Simulation summary

With DFT-LDA, we obtain for NiSn2 (Fm-3m) a lowest optical phonon at the zone centre (negative if imaginary) of 157.2 cm⁻¹.
With MACE-MPA-0 (machine-learned potential), we obtain for cubic Na$_{2}$TiTeO$_{6}$ (Fm$\bar{3}$m) a lowest optical phonon at the zone centre (negative if imaginary) of -137.3 cm⁻¹.